DFT results

HISS predicts that the (100) surface of LaTi2Ga4 [I4/mmm] (10.3 Å film) (remark: doubtful: it includes the strain energy of another functional's geometry) has an E$_{surf}$ of 1.5 J m⁻².
HLE17 predicts that CsHO [Pnma] has a theoretical smallest direct gap of 5.147 eV.
LDA+U gives an atomically thin sheet of TlCrO$_2$Cl$_2$ [Pmm2] (1 layer) a maximum local spin moment of 2.958 μB.
WC gives a neutral Ni vacancy in NiSn$_2$ [Fm$\bar{3}$m] (24-atom cell) (remark: doubtful) a mean density of states in a window of roughly ±0.4 eV centred on E$_F$ of 0.401 states/eV per atom.
DFT (r2SCAN) gives BeHg4Se3TeS [C2] a cell volume per atom of 27 Å3/atom.
DFT (PBEsol) predicts that Y$_4$Si$_3$GeO$_{14}$ [P2$_1$] has an electron effective mass m* of 0.59 m0.
MACE-MPA-0 (machine-learned potential) predicts that SrNi$_4$In$_2$(101) surface [I4/mcm] (8.3 Å film) has an E$_{surf}$ of 1.1 J m⁻².
DFT-LDA predicts that a neutral Zr vacancy in a sheet of ZrSHBr (48-atom cell, from the pure elements) (remark: doubtful: it includes the strain energy of another functional's geometry) has a defect formation enthalpy ΔH$_f$ of 6.0 eV.
MACE-MPA-0 (machine-learned potential) predicts that a neutral Rh vacancy in RuRh$_4$ [C2/m] (30-atom cell, Rh-rich) has a defect formation enthalpy ΔH$_f$ of 2.0 eV.
HISS gives the (11-20) surface of MgCd4Te5 [R3m] (9.2 Å film) a theoretical band gap E$_g$ of 2.7 eV.
MS-PBEl gives Pt$_2$Se$_3$S [C2/m] (remark: doubtful: it includes the strain energy of another functional's geometry) an E$_{form}$ of -0.3 eV/atom.
BEEF-vdW gives Mg$_2$CdSc$_6$In$_3$ [C2/m] a mean density of states in a window of roughly ±0.4 eV centred on E$_F$ of 0.935 states/eV per atom.
DFT (r2SCAN) predicts that Al$_2$InSb$_3$ [Cmc2$_1$] has a bulk modulus K of 52 GPa.
BEEF-vdW predicts that O substituting for C in Si$_3$C [P$\bar{6}$m2] (1 in 8) has a mean density of states in a window of roughly ±0.4 eV centred on E$_F$ of 0.098 states/eV per atom.
r2SCAN+SOC gives RuRh$_4$Al$_5$(110) surface [P4/mmm] (4.2 Å film) a mean density of states in a window of roughly ±0.2 eV centred on E$_F$ of 0.618 states/eV per atom.
DFT (PBEsol) predicts that a neutral Ni vacancy (site 3 of 5) in Co3Ni5 [Pmm2] (32-atom cell, Co-rich) has a defect formation enthalpy ΔH$_f$ of 1.7 eV.
hybrid DFT (HSE06) gives Cs$_4$RuO$_4$(100) surface [I4/m] (4.3 Å film) (remark: not the ground state) an E$_{surf}$ of 0.3 J m⁻².
DFT (PBEsol) gives Cd substituting for Au in CsAuNH$_3$ [C2/c] (1 in 8) (remark: doubtful) a theoretical largest spacing between adjacent energy levels near the Fermi level of 0.241 eV.
r2SCAN+D3(BJ) predicts that a neutral Cd-on-Sn antisite (site 3 of 3) in Cd2Sn3ZnO6 [Cm] (24-atom cell) has a mean outward relaxation of the nearest neighbours around the defect of 0.240 Å and a maximum host-atom displacement of 0.631 Å.
r2SCAN+SOC gives CaCu2As2 [P4/nmm] a theoretical band gap E$_g$ of 0.0 eV.
DFT (r2SCAN) predicts that a neutral Ti vacancy (site 2 of 3) in Ti3CuAl8 [Imm2] (24-atom cell, from the pure elements) has a defect formation enthalpy ΔH$_f$ of 2.2 eV.
DFT (PBEsol) gives SrAu$_2$Al$_2$(100) surface [P4/nmm] (4.4 Å film) (remark: doubtful) a mean density of states in a window of roughly ±0.2 eV centred on E$_F$ of 0.534 states/eV per atom.
DFT-LDA predicts that YZr$_4$Ru$_5$(101) surface [P4/mmm] (9.6 Å film) has a mean density of states in a window of roughly ±0.2 eV centred on E$_F$ of 0.429 states/eV per atom.
hybrid DFT (HSE06) gives Np$_2$SO [P4/mmm] a theoretical band gap E$_g$ of 0.0 eV.
hybrid DFT (HSE06) gives P substituting for Sb in Zr5Sb3Se [P63/mcm] (1 in 12) a mean density of states in a window of roughly ±0.4 eV centred on E$_F$ of 0.465 states/eV per atom.
AM05 gives a neutral F interstitial in Sr2GeO4 [P21/m] (28-atom cell) a total magnetization of the cell of 1 μB and a maximum local spin moment of 0.412 μB.
SOGGA gives WAl(001) surface [P4/nmm] (11.6 Å film) a mean density of states in a window of roughly ±0.2 eV centred on E$_F$ of 0.215 states/eV per atom.
EAM (force field) predicts that Pt$_2$NiAg(11$\bar{2}$0) surface [R$\bar{3}$m] (6.8 Å film) has an E$_{surf}$ of 2.1 J m⁻².
DFT (r2SCAN) gives Bi substituting for Si (site 2 of 2) in PdSi$_3$P$_4$ [I$\bar{4}$2m] (1 in 12) a substitution energy of 1.9 eV.
PET-OMAD-S (machine-learned potential) predicts that Pt12SnPb3 [Im-3m] has a speed of sound (shear waves, polycrystal) of 1.586 km s⁻¹ and a Debye temperature derived from elastic moduli of 208.8 K.
GAM gives VFe$_2$Pb$_3$ [Cmmm] a mean density of states in a window of roughly ±0.4 eV centred on E$_F$ of 0.866 states/eV per atom, a near-E$_F$ spin polarization of -13.21 % and a maximum local spin moment of 2.736 μB.
DFT (PBEsol) gives TaNb$_2$Ru$_5$(100) surface [Pbam] (13.5 Å film) a work function Φ of 4.3 eV.